DFT results

| Crystal | Symmetry | Case | Theory | Remark | Result |
|---|---|---|---|---|---|
| NbNiCuAl | F-43m | neutral Ni vacancy, 32-atom cell, from the pure elements | r2SCAN+rVV10 | - | energy of formation 1.64 eV |
| ordered Cd0.8Zn0.2O | R3m | (11-20) surface, 7.0 Å slab | PBEsol | - | average nearest-neighbour interatomic distance 2.051 Å; film thickness t from the outermost nuclear positions 5.502 Å; minimum nearest-neighbour distance 1.853 Å |
| La6CN2O3 | C2/m | neutral La vacancy defect (Vac(La)) (next to 3 N and 3 O), 36-atom host supercell, chemical potentials taken from the elemental phases | PBEsol | - | energy of formation 3.20 eV |
| intermetallic Sc3AgZn8 | P3m1 | - | HSE06 | doubtful | excess enthalpy over a mechanical mixture of P63/mmc ScZn2 and P63/mmc AgZn2 -28.96 meV/atom |
| HoCuAs2 (holmium copper arsenide) | P4/nmm | (101) surface, 3.6 Å slab | PBEsol | - | net spin moment 0.91 μB/atom |
| RbLiHgF6 (rubidium lithium mercury fluoride) | P312 | - | PET-MAD-S 1.6 (machine-learned potential) | - | lowest zone-center optical phonon frequency (negative if imaginary) 64.93 cm^-1 |
| intermetallic Co4NiCu | R3 | Rh substituting for Co (Rh(Co)) (next to 6 Co, 3 Cu and 3 Ni), site fraction 1/16 | BLYP | doubtful: it includes the strain energy of another functional's geometry | substitutional energy 0.03 eV |
| Fr4Zn2Cd2SbAs3 | Imm2 | - | HSE06 | - | calculated E_g 0.00 eV |
| CsCl-type MnPd | - | Ag substituting for Mn (Ag(Mn)), x_Ag = 25% | r2SCAN | not the ground state | mean density of states in a window of roughly ±0.4 eV centred on E_F 0.339 states/eV per atom; spin polarization ratio near the Fermi energy -25.18 %; cell spin magnetic moment 14.21 Bohr magnetons; largest local magnetic moment (spin contribution) 4.346 Bohr magnetons |
| D022-TiNi3 | - | (100) surface, 5.3 Å slab | TM | doubtful: it includes the strain energy of another functional's geometry | surface energy per unit area 3.03 J m-2 |
| Ba3RuN3 (barium ruthenium nitride) | P6_3/m | neutral Ru vacancy defect (Vac(Ru)), 28-atom host supercell, chemical potentials taken from the elemental phases | SOGGA | doubtful: it includes the strain energy of another functional's geometry | energy of formation 3.26 eV |
| intermetallic TiCu3Al2 | P6_3/mmc | - | EAM (force field) | doubtful: it relaxed to a cell whose proportions differ from the given one's by over 8% | lowest zone-center optical phonon frequency (negative if imaginary) -71.68 cm^-1 |
| intermetallic Rh3Ga | - | (111) slab, thickness ~13 Å, In replacing the outermost Ga atoms | HSE06 | - | calculated E_g 0.00 eV |
| intermetallic Fe2Ni5 | R-3m | (11-20) surface, 4.9 Å slab | EAM (force field) | - | surface energy per unit area 1.96 J m-2 |
| LaIr2GeSi | I4mm | (100) surface, 16.5 Å film | PET-OMAD-S (machine-learned potential) | - | surface energy per unit area 1.71 J m-2 |
| intermetallic Y2Ir3Ga | R-3m | neutral Ga vacancy defect (Vac(Ga)), 24-atom host supercell, chemical potentials taken from the elemental phases | r2SCAN+D3(BJ)-ATM | - | energy of formation 3.13 eV |